## cubic LiPd2Sn in Fm-3m, #225, structure optimized with r2SCAN
r2SCAN + Boltzmann transport with a constant relaxation time results
remark: this method missed its lab check on Hall coefficients for a constant mean free path; the lattice has imaginary phonons at 295 K in one or more functionals
ordinary low-field Hall coefficient R_H at 295 K (negative for electrons): 0.232 ×10⁻¹⁰ m³/C

## coincidence interface of Rh(111) with Ta-terminated WC-type TaN(0001), commensurate 16:13 interface supercell, rotated 13.9°, TaN strained 1.5%/1.5%
DFT (r2SCAN) results
remark: not checked against measurements; an idealized interface
W_cl inside Rh (interfacial Rh layer stays attached): 3.48 J m-2

## α-cristobalite SiO2(101) with 4.9 single silanols per nm², O atom (in C4H12NO3Si; bonded to C and O; accepting an H bond from O) of the adsorbed product of the step O-SiMe2(NMe2)* + O3 → O-SiMe(NMe2)(CH2-OOOH)* (earlier: SiMe2(NMe2)2 binds at O-H and loses NMe2 as HNMe2), coverage 0.61 per nm²
r2SCAN ΔSCF on r2SCAN+rVV10 geometries results
remark: not checked against measurements; the product may have lower forms
O 1s XPS chemical shift referenced to the O-bonded O atom of gas-phase O3: -2.44 eV
initial-state O 1s CLS vs O bonded to O in O3(g): -0.68 eV
final-state contribution ΔE_final to the O 1s BE shift from O bonded to a neighboring O in gaseous O3: -1.76 eV

## Si(OH)2(OSiH3)(CH2CH2CH3) + H2O → Si(OH)3(CH2CH2CH3) + SiH3(OH) (in water), non-ionized species at 1 mol·L⁻¹ in pure water, solvent not modeled explicitly
DLPNO-CCSD(T)/CBS//B3LYP-D4 plus ωB97M-V/SMD solvation results
remark: checked against only a few measurements
Δ_rG(25 °C): 8.6 kJ/mol

## Si at the Σ7 (321)[-111] symmetric tilt grain boundary in fcc Ir, substituting for Ir, 3.62 solute atoms per nm²
DFT (r2SCAN) results
remark: the solute changed the boundary's structure
minimum Si-Ir distance: 2.34 Å
net Bader charge of the Si solute atom: 1.57 e
GB expansion along the plane normal, referenced to the clean GB: -0.10 Å

## gaseous SbHF⁻, singlet, anion of: fluorohydridoantimony
ωB97X-D3(BJ) results
ω_harm (mode 1 of 3, numbered by increasing wavenumber): 492 cm⁻¹
ω_harm (mode 2 of 3, numbered by increasing wavenumber): 635 cm⁻¹
ω_harm (mode 3 of 3, numbered by increasing wavenumber): 1865 cm⁻¹

## gas-phase reaction TeH(OH) → Te + H2O
transition-state theory on PBE0-D3(BJ) results
remark: not checked against measurements; the products need a change of spin
log10 of the high-pressure-limit unimolecular rate constant k∞ in s⁻¹ at 200 °C: -5.5
log10 of the high-pressure-limit unimolecular rate constant k∞ in s⁻¹ at 300 °C: -2.2
log10 of the high-pressure-limit unimolecular rate constant k∞ in s⁻¹ at 400 °C: 0.1

## reaction RuO(tmm)* → Ru(tmm)* + O* on Ru(0001), tmm: trimethylenemethane
r2SCAN+rVV10//rev-vdW-DF2 results
remark: the same calculation in rev-vdW-DF2 missed its lab check; the saddle has no imaginary mode on a rigid slab
forward barrier E_a,fwd, referenced to the adsorbed reactant: 0.54 eV